Calculated properties

We ran r2SCAN on Ge3Si3C8 [R3m] and found that its lattice parameter a is 3.094 angstrom and its lattice parameter c is 52.95 angstrom.
We ran r2SCAN on Ru_Mo in scheelite-type calcium molybdate [I41/a] (1 in 4) and found that its lattice parameter a is 5.228 angstrom, its lattice parameter c is 11.42 angstrom, its average distance from the dopant site to its 4 nearest neighbors is 1.781 angstrom and its ΔV/V (per-atom volumes) is -0.080 %.